Zr₄HfAlN₆ (space group C2/m, monoclinic), +1% (001) biaxial strain; HSE; calculated band-gap energy: 0.00 eV
La₃InTe₆ (space group R3m, rhombohedral); r2SCAN+rVV10; calculated band-gap energy: 0.70 eV